Calculated properties

At the PBEsol ΔSCF on r2SCAN+rVV10 geometries level, a Cl atom (in Cl3Si; bonded to Si, and to Ru of the surface; one of 2 alike) of reacted SiCl4 (split into Cl3Si (on Ru) and Cl (on Ru)) on bare (0001)-oriented ruthenium surface (coverage 0.99 per nm²) (remark: not checked against measurements; other products may be lower) shows a Cl 2p3/2 core-electron binding energy shift (ΔCEBE) relative to Cl bound to Si in an isolated SiCl4 molecule once the adsorbate-free substrate's work function is added of -2.37 eV. According to PBEsol ΔSCF on r2SCAN+rVV10 geometries, a Cl atom (bonded to Sn; 1.4 Å above the adsorbate-free surface's top heavy atom; one of 3 alike) of intact adsorbed SnCl4 on (101)-oriented α-cristobalite SiO2 with a single-silanol surface concentration of 4.9 × 10¹⁴ cm⁻² (coverage 0.61 per nm²) (remark: not checked against measurements) has a Cl 2p3/2 binding energy shift relative to Cl bonded to Sn in gas-phase SnCl4 of -1.09 eV.